{"formula": "Ga1 N1", "case": "nearest-neighbor B_Ga–Cd_Ga pair, charge -1, C1 symmetry, local vibrational mode: the highest of 7, mainly a stretch of N-B", "xc": "r2SCAN", "fractional contribution of the defect's boron atom to the kinetic energy of the mode": 0.52, "normalized kinetic energy distribution (KED) weight in the mode for a neighboring N atom 1.57 Å away from the defect's B": 0.27, "normalized kinetic energy distribution (KED) weight in the mode for a neighboring N atom 1.71 Å away from the defect's B": 0.04, "normalized kinetic energy distribution (KED) weight in the mode for a neighboring N atom 1.69 Å away from the defect's B": 0.04, "normalized kinetic energy distribution (KED) weight in the mode for a neighboring N atom 1.65 Å away from the defect's B": 0.04, "angle between the c axis and the displacement of the defect B atom [°]": 71}